Ti [P63/mmc, #194], B bound to a monovacancy, B next to 12 Ti
functional: r2SCAN
remark: not checked against measurements
binding energy of interstitial boron to the vacancy excluding ZPE (positive for attraction): 1.07 eV
vacancy trapping energy of interstitial boron with zero-point correction (positive when trapping is favorable): 1.14 eV

the reaction CH3CH(CH3)OH* → CH3CH(CH2)OH* + H* on Rh(111)
functional: rev-vdW-DF2
remark: not checked against measurements
reaction energy E_rxn, non-interacting separate adsorbates: 0.00 eV

NH2NH adsorbed on Ru(0001) precovered with 1.9 chd per nm², 1.59 nm² cell, chd: 1,3-cyclohexadiene
functional: r2SCAN+rVV10//rev-vdW-DF2
remark: the same calculation in rev-vdW-DF2 missed its lab check on clean surfaces
reaction energy of formation from gaseous NH3 and gaseous H2: 0.46 eV

free pair of neutral silver and tungsten atoms, lowest electronic state found, spin-unrestricted
functional: scalar-relativistic r2SCAN
twice the total spin projection (2S_z) at 0.45 Å: 3
twice the total spin projection (2S_z) at 0.5 Å: 3
twice the total spin projection (2S_z) at 0.6 Å: 5
twice the total spin projection (2S_z) at 0.8 Å: 3
twice the total spin projection (2S_z) at 0.9 Å: 3
twice the total spin projection (2S_z) at 1 Å: 3

alpha-quartz SiO2, vacancy–fluorine defect pair (V(O)–F(O)), charge 0, spin 1/2, about C1 symmetry, nucleus: O with 2 Si at 1.62 to 1.65 Å, 1.65 Å from the atom with the most spin, the lower in isotropic coupling's size of 2 such
functional: PBEsol on HSE06 geometries
isotropic hyperfine interaction with the oxygen-17 nucleus: -7.67 MHz
¹⁷O anisotropic HFCC A_aniso (A∥ = A_iso + 2A_aniso): -10.7 MHz
electric quadrupole interaction constant eQV_zz/h of O-17: -4.62 MHz
net unpaired spin inside the atomic Voronoi polyhedron: 0.065 electrons

HfO2/SiO2/Si(001), O atom (bonded to 1 Si at 1.64 Å and 1 As at 1.83 Å with an angle of 147°; bonded to the added As; at the Si/SiO2 interface at the channel's upper face) at a Si dangling bond (backed by two Si and one O) with As in place of the Si (charge 0; 0.5 Å into the Si from the Si/SiO2 interface at the channel's upper face) in a stack
functional: r2SCAN ΔSCF on HSE06 geometries
remark: atoms' shifts narrowly missed their lab check; one small model of the interface
O 1s core-electron binding energy (CEBE) minus its mean inside the amorphous SiO2 on the channel's top face without the defect: -1.53 eV

non-crystalline In–Ga–Zn oxide with [In]:[Ga]:[Zn] = 1:2:1, Ga atom (neighbours O at 1.85, 1.91 and 1.93 Å; nearest metal Zn at 2.96 Å; 1.78 Å from the defect) with the most spin in its sphere at an O vacancy (charge +1; the missing O was bonded to 1 In and 2 Ga; nearest metals Ga at 1.8 Å, Ga at 2.3 Å, In at 3.3 Å, In at 3.3 Å and Ga at 3.5 Å)
functional: LAK on r2SCAN geometries
remark: a learned potential made the glass; this form is never the stable one in HSE06
atomic s spin population ρ_s in the PAW sphere: 0.185 electrons
n_p↑ − n_p↓ within the atomic PAW sphere: 0.129 electrons
d-orbital spin population in the atom's PAW sphere: -0.005 electrons

bixbyite Y2O3, hydrogen interstitial defect (H(i))
functional: r2SCAN with HSE06 band edges
remark: a lower state may be missing
maximum stable charge state: 1 e
minimum stable charge state: -1 e